Simulation summary

| Compound | Symmetry | System | Theory | Surface energy [J/m²] |
|---|---|---|---|---|
| TiLaN2(001) surface | Pmmn | - | DFT (r2SCAN) | 1.2 |
| Cu2SmSi2(112) surface | I4/mmm | - | DFT (r2SCAN) | 1.5 |
| Pd3Ba2(041) surface | Cmce | - | DFT (r2SCAN) | 0.8 |
| V2Mg4O9(10-14) surface | P-3c1 | - | DFT (r2SCAN) | 0.9 |
| InCl(001) surface | Cmcm | - | r2SCAN+rVV10 | 0.2 |
| Hf4Sb2N3 | P-3m1 | (0001) surface | DFT (r2SCAN) | 0.1 |
| Ta4AgLa11O28(110) surface | P2/m | - | DFT (r2SCAN) | 0.9 |
| MoZr4Ge3(321) surface | I4/mcm | - | DFT (LDA) | 2.1 |
| Sr2Ge(11-20) surface | P-62m | - | DFT (r2SCAN) | 0.7 |
| Sr4GeTe2(130) surface | Pbam | - | r2SCAN+rVV10 | 0.6 |
| ZnBeSe2 | Pmn21 | (110) surface | DFT (r2SCAN) | 0.4 |
| SnCd2GeP4(110) surface | I-4 | - | DFT (r2SCAN) | 0.7 |
| AlRuTi2(100) surface | Pmma | - | DFT (PBEsol) | 2.0 |
| Ti9S28(10-12) surface | P321 | - | r2SCAN+rVV10 | 0.2 |
| Cs3C14 | C2/m | (001) surface | r2SCAN+rVV10 | 0.2 |
| WSnO4(100) surface | P2_1/c | - | DFT (r2SCAN) | 0.2 |